DFT results

We ran r2SCAN+U on Ti4O7 (P1) and found that its formation energy from the elements is -3.24 eV/atom. In the lab, Ti4O7 (P-1) shows a formation enthalpy of -3404.5 kJ/mol (single crystal, 298.15 K, 3rd law equilibria).

When CdI2-type MgI2 is calculated with r2SCAN+rVV10, the formation energy from the elements is -1.22 eV/atom. Experiment gives it a formation enthalpy of -364 kJ/mol (trigonal).